DFT results

DD-PBE0 on HSE06 geometries gives a Se-vacancy complex in diamond cubic Si in Fd-3m (charge +1, spin 1/2, about Cs symmetry, nucleus: Si with 4 Si at 2.34 to 2.38 Å, 5.92 Å from the atom with the most spin, mean of 2 alike) a net spin within the atom's Voronoi cell of 0.024 electrons.